With DFT-PBE, we obtain for δ2-MoN (under 2.5 GPa pressure) a lattice constant a of 2.850 Å, a lattice constant c of 5.679 Å, a density of 9.139 g/cm³, a mean distance to the nearest neighbour of 2.173 Å, a shortest distance from N to its first shell of neighbours of 2.173 Å and a longest distance from N to its first shell of neighbours of 2.173 Å. In experiments on MoN (phase not stated) at ambient pressure, the density is 9180 kg/m³.

With DFT (r2SCAN), we obtain for ScLuAl2O6 [No. 14] a lattice constant a of 8.313 Å, a lattice constant b of 5.164 Å, a lattice constant c of 5.185 Å, a density of 5.526 g/cm³, a mean distance to the nearest neighbour of 1.843 Å and a β of the conventional cell of 92.97 °.

Calculations on BiRuO3 [No. 161] (+3% (0001) biaxial strain) with DFT-PBEsol yield a lattice constant a of 5.906 Å, a lattice constant c of 12.05 Å, a density of 9.798 g/cm³, a mean distance to the nearest neighbour of 2.132 Å, a shortest distance from Ru to its first shell of neighbours of 2.062 Å and a longest distance from Ru to its first shell of neighbours of 2.086 Å.

With DFT (r2SCAN), we obtain for CdHgZn3S5 [No. 160] (-0.8% (0001) biaxial strain) a lattice constant a of 3.901 Å, a lattice constant c of 49.33 Å, a density of 5.130 g/cm³, a mean distance to the nearest neighbour of 2.382 Å, a shortest distance from Cd to its first shell of neighbours of 2.493 Å and a longest distance from Cd to its first shell of neighbours of 2.510 Å.

With DFT-PBE, we obtain for delta-TiH2 [No. 225] a lattice constant a of 4.420 Å, a density of 3.836 g/cm³ and a mean distance to the nearest neighbour of 1.914 Å. In experiments on it, a = 4.44 Å (fcc) and the density is 3.752 g/cm³ (fcc).

Calculations on FePtNi6 [Pmm2] (+1% biaxial strain in the (010) plane) with DFT-PBEsol yield a lattice constant a of 4.119 Å, a lattice constant b of 4.990 Å, a lattice constant c of 4.390 Å, a density of 11.10 g/cm³, a mean distance to the nearest neighbour of 2.468 Å and a shortest distance from Ni to its first shell of neighbours of 2.438 Å.

With r²SCAN+D3(BJ), we obtain for W3NbS4Te4 [No. 6] (+1.2% (010) biaxial strain) a lattice constant a of 6.205 Å, a lattice constant b of 3.270 Å, a lattice constant c of 13.52 Å, a density of 7.766 g/cm³, a mean distance to the nearest neighbour of 2.539 Å and a shortest distance from Nb to its first shell of neighbours of 2.423 Å.

Calculations on chalcopyrite BeSiN2 [No. 122] (+0.8% uniaxial deformation along [001]) with DFT-PBEsol yield a lattice constant a of 4.041 Å, a lattice constant c of 8.195 Å, a density of 3.231 g/cm³, a mean distance to the nearest neighbour of 1.754 Å, a shortest distance from Be to its first shell of neighbours of 1.767 Å and a longest distance from Be to its first shell of neighbours of 1.767 Å. In the lab, unstrained BeSiN2 (wurtzite, P63mc) shows a density of 3.24 g/cm³ (X-ray density).